Computed values

DFT (PBE) gives Ba3Ni4Sb6 [C2/m] a ρ_calc of 6.56 g/cm^3, a decomposition energy ΔE_d (compound minus competing phases) of 29 meV atom⁻¹, a cohesive energy E_c of 3.72 eV atom⁻¹ and a DOS at the Fermi level of 0.54 per eV per atom.

DFT (r2SCAN) gives LiBi2FeS5 [P2/m] a largest atom-resolved magnetic moment of 3.40 μ_B, a spontaneous magnetization of 0.00 T and an energy of the lowest non-ferromagnetic order relative to the ferromagnetic state of -499 meV per magnetic atom.

an optimally tuned hybrid (PBE-based) gives Ba2 F2 Te1 [I4/mmm, No. 139] an optimally tuned α_SR of 36.9 % and a quadratic spread of the Wannier function used to tune the functional of 4.40 Å².

DFT (r2SCAN) gives As1 Rb1 Sr1 [P4/nmm, No. 129] a magnetization M of 0.00 μ_B/atom.